First-principles data

According to DFT-PBEsol, monoclinic Al1 In4 Sb5 (Cm) has a cell parameter a of 7.902 Å, a lattice constant b of 4.562 Å and a c-axis lattice parameter of 18.80 Å. According to DFT-PBEsol, P substituting for C (next to 4 Nb and 2 Ta) in TaNbC (P2/m) (1 in 8) has a cell parameter a of 4.958 Å, a lattice constant b of 3.138 Å, a c-axis lattice parameter of 5.444 Å, an average distance from the dopant site to its 6 nearest neighbors of 2.339 Å and a ΔV_atom/V_atom of 2.934 %. According to DFT-PBEsol, a Sb atom occupying a Sn lattice site (8-fold site) in rhombohedral Co3 S2 Sn2 (R-3m) (sublattice concentration 1/8) has a cell parameter a of 5.296 Å, a c-axis lattice parameter of 12.95 Å, an average distance from the dopant site to its 8 nearest neighbors of 2.686 Å and a ΔV_atom/V_atom of 0.004 %. At the DFT-PBEsol level, a Mn atom occupying a Ti lattice site (site 2 of 3) in orthorhombic Si4 Ti3 V1 (Pmmm) (8.33% Mn-doped) shows a cell parameter a of 3.490 Å, a lattice constant b of 4.163 Å, a c-axis lattice parameter of 7.495 Å, an average distance from the dopant site to its 12 nearest neighbors of 2.672 Å and a ΔV_atom/V_atom of -1.129 %. According to PBE+D3(BJ), InGaS2 (R3m) has a cell parameter a of 3.724 Å and a c-axis lattice parameter of 23.69 Å. At the DFT-PBE level, a Ti atom occupying a Fe lattice site in rhombohedral Bi2 Fe1 O6 Sc1 (R3) (sublattice concentration 1/4) shows a cell parameter a of 5.725 Å, a c-axis lattice parameter of 14.39 Å, an average distance from the dopant site to its 6 nearest neighbors of 2.018 Å and a ΔV_atom/V_atom of 0.273 %. At the PBE+D3(BJ) level, a Pb atom occupying a Ga lattice site (next to 1 Ga and 3 S) in trigonal Ga1 In1 S1 Se1 (P3m1) (sublattice concentration 1/8) shows a cell parameter a of 3.867 Å, a c-axis lattice parameter of 16.11 Å, an average distance from the dopant site to its 4 nearest neighbors of 2.727 Å and a ΔV_atom/V_atom of 2.750 %. At the r²SCAN+D3(BJ) level, a Pb atom occupying a Sb lattice site (next to 3 Se and 3 Te) in rhombohedral Sb2 Se1 Te2 (R3m) (sublattice concentration 1/14) shows a cell parameter a of 4.199 Å, a c-axis lattice parameter of 30.16 Å, an average distance from the dopant site to its 6 nearest neighbors of 3.130 Å and a ΔV_atom/V_atom of 0.370 %. According to DFT-PBE, trigonal Al1 As3 Ga2 (P3m1) has a cell parameter a of 4.059 Å and a c-axis lattice parameter of 20.06 Å. According to DFT-PBE, a sheet of Al2 Se1 Te1 has a cell parameter a of 3.949 Å, an average nearest-neighbor distance of 2.570 Å, a thickness between the outermost atoms of 5.020 Å and an average distance between Al and its 4 nearest neighbours of 2.586 Å. At the DFT-PBE level, Mo substituting for Al in Al3Ir (P63/mmc) (1 in 36) shows a cell parameter a of 5.494 Å, a c-axis lattice parameter of 4.505 Å, an average distance from the dopant site to its 12 nearest neighbors of 2.762 Å and a ΔV_atom/V_atom of 0.521 %. At the DFT-PBE level, a Ga atom occupying a Cd lattice site in rhombohedral Cd1 Se2 Zn1 (R3m) (sublattice concentration 1/7) shows a cell parameter a of 4.214 Å, a c-axis lattice parameter of 20.76 Å, an average distance from the dopant site to its 4 nearest neighbors of 2.501 Å and a ΔV_atom/V_atom of -0.064 %. According to DFT-PBEsol, a Si atom occupying an Al lattice site (site 3 of 3) in rhombohedral Al3 Ga1 O6 (R3) (16.7% Si-doped) has a cell parameter a of 4.855 Å, a c-axis lattice parameter of 13.28 Å, an average distance from the dopant site to its 6 nearest neighbors of 1.825 Å and a ΔV_atom/V_atom of 2.167 %. At the DFT-PBEsol level, rhombohedral Al2 In1 O6 Sc1 (R3) shows a cell parameter a of 5.110 Å and a c-axis lattice parameter of 13.25 Å. At the DFT-PBEsol level, hexagonal Cs3 Cu1 O1 (P63/mmc) shows a cell parameter a of 7.819 Å, a c-axis lattice parameter of 7.044 Å, a density ρ of 4.258 g/cm3, an average nearest-neighbor distance of 3.007 Å and an average distance between O and its 6 nearest neighbours of 2.781 Å. At the DFT-r2SCAN level, a P atom occupying a Si lattice site (site 2 of 3) in rhombohedral C5 Ge1 Si5 Sn1 (R3) (sublattice concentration 1/10) shows a cell parameter a of 5.722 Å, a c-axis lattice parameter of 16.08 Å, an average distance from the dopant site to its 3 nearest neighbors of 1.783 Å and a ΔV_atom/V_atom of 0.089 %. At the DFT (LDA) level, In2GaP2As (Imm2) shows a cell parameter a of 4.072 Å, a lattice constant b of 12.17 Å, a c-axis lattice parameter of 5.765 Å, a density ρ of 5.070 g/cm3, an average nearest-neighbor distance of 2.417 Å and a shortest interatomic distance d_min of 2.338 Å. According to DFT-PBE, Ge substituting for Al in In2AlSb3 (I-4m2) (1 in 5) has a cell parameter a of 4.599 Å, a c-axis lattice parameter of 19.62 Å, an average distance from the dopant site to its 4 nearest neighbors of 2.773 Å and a ΔV_atom/V_atom of 0.646 %. According to DFT-r2SCAN, Mo substituting for Hf in Hf2Zr2C3N (R-3m) (1 in 8) has a cell parameter a of 3.277 Å, a c-axis lattice parameter of 32.12 Å, an average distance from the dopant site to its 6 nearest neighbors of 2.285 Å and a ΔV_atom/V_atom of -0.897 %. At the DFT-PBEsol level, a Sb atom occupying a Pb lattice site (site 2 of 2) in rhombohedral Ni3 Pb2 S2 (R-3m) (doped at 1 in 8, biaxially strained by -1.5% in the (0001) plane) shows a cell parameter a of 5.467 Å, a c-axis lattice parameter of 13.56 Å, an average distance from the dopant site to its 6 nearest neighbors of 2.625 Å and a ΔV_atom/V_atom of -1.014 %. According to DFT-PBE, O substituting for N (site 2 of 4) in TiMoN2 (P3m1) (25% O) has a cell parameter a of 2.861 Å, a c-axis lattice parameter of 11.26 Å, an average distance from the dopant site to its 6 nearest neighbors of 2.228 Å and a ΔV_atom/V_atom of 0.540 %. At the DFT-PBEsol level, orthorhombic Cl3 Cs1 Li2 (Cmcm) shows a cell parameter a of 9.514 Å, a lattice constant b of 11.43 Å and a c-axis lattice parameter of 5.770 Å. At the DFT-PBEsol level, Al2Au (I4/mcm) shows a cell parameter a of 6.216 Å and a c-axis lattice parameter of 5.379 Å. According to DFT-PBEsol, orthorhombic Ge4 Nb1 Si2 Ta2 (C222) has a cell parameter a of 4.888 Å, a lattice constant b of 8.458 Å, a c-axis lattice parameter of 6.684 Å, a density ρ of 9.632 g/cm3, an average nearest-neighbor distance of 2.604 Å and a shortest interatomic distance d_min of 2.592 Å. At the PBE+D3(BJ) level, Ge2AsP (Cm) shows a cell parameter a of 14.90 Å, a lattice constant b of 3.757 Å, a c-axis lattice parameter of 9.236 Å, a density ρ of 4.895 g/cm3, an average nearest-neighbor distance of 2.412 Å and a cell angle beta (conventional cell) of 98.72 °. According to DFT-PBEsol, a C atom occupying a N lattice site (site 2 of 2) in orthorhombic N3 Sc2 Y1 (Immm) (6.67% C-doped) has a cell parameter a of 3.259 Å, a lattice constant b of 4.621 Å, a c-axis lattice parameter of 9.806 Å, an average distance from the dopant site to its 6 nearest neighbors of 2.340 Å and a ΔV_atom/V_atom of 0.694 %. At the DFT (LDA) level, a Sb atom occupying a Te lattice site (site 6 of 6) in monoclinic Cd5 Mg3 Se2 Te6 (Cm) (sublattice concentration 1/18) shows a cell parameter a of 7.676 Å, a lattice constant b of 4.433 Å, a c-axis lattice parameter of 29.26 Å, an average distance from the dopant site to its 4 nearest neighbors of 2.712 Å and a ΔV_atom/V_atom of -0.184 %. According to DFT-PBE, tetragonal GeAs has a cell parameter a of 3.730 Å and a c-axis lattice parameter of 6.036 Å. When GeAs (I4mm) is measured, a = 3.715, c = 5.832 Å (tetragonal high-pressure phase (distorted NaCl), quenched, X-ray precession photographs). At the DFT-r2SCAN level, NaO (P31m) shows a cell parameter a of 6.143 Å and a c-axis lattice parameter of 4.427 Å. According to r²SCAN+D3(BJ), Sn substituting for In in InGa3Te2Se2 (P3m1) (11.1% Sn) has a cell parameter a of 3.992 Å, a c-axis lattice parameter of 16.63 Å, an average distance from the dopant site to its 4 nearest neighbors of 2.674 Å and a ΔV_atom/V_atom of 0.104 %. According to PBE+D3(BJ), a P atom occupying a Se lattice site (next to 6 Bi) in monoclinic Bi3 In1 S3 Se3 (Cm) (sublattice concentration 1/9) has a cell parameter a of 6.973 Å, a lattice constant b of 4.031 Å, a c-axis lattice parameter of 18.31 Å, an average distance from the dopant site to its 6 nearest neighbors of 2.935 Å and a ΔV_atom/V_atom of -1.844 %. At the DFT-r2SCAN level, a Si atom occupying a B lattice site in orthorhombic Al1 B1 N2 (Pmc21) (sublattice concentration 1/16) shows a cell parameter a of 2.844 Å, a lattice constant b of 5.016 Å, a c-axis lattice parameter of 4.571 Å, an average distance from the dopant site to its 4 nearest neighbors of 1.798 Å and a ΔV_atom/V_atom of 1.356 %.